orthorhombic Ga2 In1 Sn1 [#59] by r²SCAN → color coordinate L* 95, CIELAB a* 0.00, b* 0.00, C* 0.00